Within GGA-PBEsol, neutral B at an interstitial site in Cr₂S₃ (space group #148) (Cr-rich limit, 30-atom supercell) is found to have an energy of formation of 2.14 eV.

Neutral Al on the Si site in SrAlSi (space group #187) (24-atom supercell, referenced to the pure elements) was studied in PET-OMat-S (machine-learned potential), where its energy of formation equals 0.52 eV.

Neutral Se on the Zn site in pyrite-type ZnSe₂ (Zn-rich limit, 24-atom supercell) was studied in DFT-LDA (remark: doubtful: it includes the strain energy of another functional's geometry), where its energy of formation equals 3.32 eV.

Within GGA-PBEsol, neutral Al on the Ti site in TiCuAl₂ (space group #123) (32-atom supercell, referenced to the pure elements) is found to have an energy of formation of 0.40 eV.

Within r²SCAN, a neutral vacant As site (site 5 of 5) in Ba₇Ga₄As₉ (space group #59) (40-atom supercell, referenced to the pure elements) (remark: doubtful: it includes the strain energy of another functional's geometry) is found to have an energy of formation of 2.05 eV.

Within r²SCAN, neutral H at an interstitial site in TiSb₂ (space group #140) (Sb-rich limit, 24-atom supercell) is found to have an energy of formation of 0.98 eV.

Neutral O at an interstitial site in ordered Al₀.₇₅Ga₀.₂₅N (space group #221) (32-atom supercell, referenced to the pure elements) was studied in revPBE (remark: doubtful: it includes the strain energy of another functional's geometry), where its energy of formation equals 2.77 eV.

Neutral Al on the Se site in ordered AlSe₀.₅S₀.₅ (space group #187) (32-atom supercell, referenced to the pure elements) was studied in PBE+D3(BJ), where its energy of formation equals 4.12 eV.

Neutral Mo on the Si site in MoGeSi (space group #107) (27-atom supercell, referenced to the pure elements) was studied in PET-MAD-S 1.6 (machine-learned potential), where its energy of formation equals 2.38 eV.

Neutral Zr on the W site in ZrW₂ (space group #227) (W-rich limit, 24-atom supercell) was studied in GGA-PBE, where its energy of formation equals 1.48 eV.

A neutral vacant Ba site in ordered Ba₀.₇₅Ca₀.₂₅H₂ (space group #221) (48-atom supercell, referenced to the pure elements) was studied in GGA-PBE, where its energy of formation equals 5.81 eV.

A neutral vacant K site in antifluorite K₂Te (K-rich limit, 24-atom supercell) was studied in r²SCAN, where its energy of formation equals 3.03 eV.

Within MACE-MPA-0 (machine-learned potential), a neutral vacant Ti site (site 2 of 3) in TlTi₅Se₈ (space group #12) (28-atom supercell, referenced to the pure elements) is found to have an energy of formation of 2.18 eV.

Within r²SCAN, a neutral H interstitial in MnRhP4 (space group P2/m) (24-atom cell, from the pure elements) (remark: doubtful: it includes the strain energy of another functional's geometry) is found to have an energy of formation of 0.76 eV.

Within GGA-PBEsol, a neutral vacant Nb site (site 3 of 3) in TaNb₂C₃ (space group #10) (24-atom supercell, referenced to the pure elements) is found to have an energy of formation of 5.05 eV.

A neutral vacant Re site in Re₂C (space group #194) (C-rich limit, 24-atom supercell) was studied in MACE-MPA-0 (machine-learned potential), where its energy of formation equals 3.32 eV.

Within DFT-LDA, neutral Se on the S site (site 4 of 6) in Mo₄S₆TeSe (space group #8) (24-atom supercell, referenced to the pure elements) is found to have an energy of formation of 0.76 eV.

Within GGA-PBE, a neutral H interstitial in Sn6Ge5Si (space group P1) (24-atom cell, from the pure elements) is found to have an energy of formation of 0.98 eV.

Neutral Zn on the Mg site in MgZnSi₂N₄ (space group #7) (32-atom supercell, referenced to the pure elements) was studied in PET-OMat-S+D3(BJ) (machine-learned potential), where its energy of formation equals 1.72 eV.

Within rev-vdW-DF2, neutral Mo on the Se site (site 1 of 4) in ordered W₀.₂₅Mo₀.₇₅Se₂ (space group #25) (24-atom supercell, referenced to the pure elements) is found to have an energy of formation of 4.94 eV.

Within PET-MAD-S 1.6 (machine-learned potential), neutral Te on the W site (next to 6 Se) in ordered WSe₁.₅Te₀.₅ (space group #164) (36-atom supercell, referenced to the pure elements) (remark: doubtful: it includes the strain energy of another functional's geometry) is found to have an energy of formation of 4.83 eV.

A neutral vacant Te site (3-fold site) in Ga₂Te₅ (space group #87) (Te-rich limit, 28-atom supercell) was studied in r²SCAN, where its energy of formation equals 2.22 eV.

Neutral In on the Ga site (site 2 of 2) in InGa₂AlO₆ (space group #146) (40-atom supercell, referenced to the pure elements) was studied in SevenNet-0 (machine-learned potential), where its energy of formation equals 1.22 eV.

Within GGA-PBE, a neutral vacant As site in CuAu-ordered GaP₀.₅As₀.₅ (space group #115) (32-atom supercell, referenced to the pure elements) (remark: doubtful: it includes the strain energy of another functional's geometry) is found to have an energy of formation of 2.50 eV.

A neutral Li interstitial in Sn2GeSiO8 (space group C2) (24-atom cell, from the pure elements) was studied in GGA-PBEsol, where its energy of formation equals -2.16 eV.

Within GGA-PBEsol, a neutral Se vacancy in a sheet of GaSe (36-atom cell, Se-rich) is found to have an energy of formation of 2.72 eV.

Within DFT-LDA, a neutral vacant In site in Cu₂InGaO₄ (space group #51) (32-atom supercell, referenced to the pure elements) (remark: doubtful: it includes the strain energy of another functional's geometry) is found to have an energy of formation of 5.94 eV.

Within PET-MAD-S 1.6 (machine-learned potential), a neutral vacant Si site (next to 1 Si and 3 Sn) in ordered Sn₀.₂₅Si₀.₇₅ (space group #166) (Si-rich limit, 32-atom supercell) is found to have an energy of formation of 1.48 eV.

Within rev-vdW-DF2, a neutral S-on-Se antisite in ZrSSe (space group C2/m) (36-atom cell, from the pure elements) is found to have an energy of formation of -0.50 eV.

Within PET-OMat-S (machine-learned potential), a neutral vacant Zr site in hexagonal Laves phase ZrAl₂ (Al-rich limit, 36-atom supercell) is found to have an energy of formation of 1.39 eV.

A neutral vacant Zn site (site 2 of 2) in Hg₂ZnTe₃ (space group #1) (24-atom supercell, referenced to the pure elements) was studied in r²SCAN, where its energy of formation equals 2.11 eV.

Within r²SCAN, a neutral Nb vacancy in Nb2MoN3 (space group Cmcm) (36-atom cell, from the pure elements) is found to have an energy of formation of 0.61 eV.